According to r2SCAN on r2SCAN+rVV10 geometries, a surface W atom (bonded to 10 W, and to O and C of the adsorbate; level with the adsorbate-free surface's top heavy atom; one of 3 alike) beside intact adsorbed tricarbonyl(2,3-dimethylbutadiene)ruthenium on clean W(110) (surface coverage 0.88 nm⁻²) (remark: at best metastable, as a reacted form is lower) has a ground-state partial charge on W from Bader analysis of 0.33 e, a final-state Bader charge of W, including the core-hole charge of -0.24 e and a difference between the highest and lowest initial-state W 4f7/2 shifts of like atoms of 0.12 eV.